Simulation summary

Sr$_2$F$_3$Cl (R3m, no. 160) by HSE06@PBE -> calculated lowest direct band-gap energy E$_{dir}$ 7.419 eV
ZnMgO$_2$ (P$\bar{6}$m2, no. 187) by PBEsol -> unit-cell parameter a 3.475 angstrom, lattice constant c 4.281 angstrom, ρ 4.513 g/cm^3, mean nearest-neighbour (NN) spacing 2.006 angstrom, shortest bond length from O to its first coordination sphere 2.006 angstrom, maximum distance from O to its first-shell neighbors 2.141 angstrom
Hf$_3$P$_2$S$_3$ (P$\bar{6}$2m, no. 189), +3.6% strain along [11$\bar{2}$0], no Poisson relaxation by r²SCAN+rVV10 -> density of states within about 0.2 eV of the Fermi energy 0.126 states/eV per atom
Pb2SSe (Amm2) by LDA (remark: doubtful) -> effective mass of electrons 0.17 m₀
Ru$_3$TiO$_8$ (P2/m, no. 10), (001) plane strained biaxially by -2% by SevenNet-l3i5 (machine-learned potential) -> atomic volume 10.6 Å3/atom
SnGe5N8 (R-3m), -1.6% biaxial strain in the (11-20) plane by r2SCAN -> calculated lowest direct band-gap energy E$_{dir}$ 1.980 eV
Fe$_2$Ge$_3$ (P$\bar{4}$c2, no. 116) by r2SCAN -> enthalpy of formation 0.13 eV per atom
ZnGa2 (P4/mmm) by PBE -> enthalpy of formation 0.03 eV per atom